{"compound": "an O vacancy near the interface of amorphous HfO2 on amorphous InGa3Zn2O8", "system": "2.0 Å into the amorphous HfO2 from interface 1", "method": "r2SCAN meta-GGA", "remark": "one site in one model; shallow levels aren't counted; includes a wider rearrangement of the stack; a lower structure may be missing", "stable charge across the gap of amorphous InGa3Zn2O8 [e]": 2}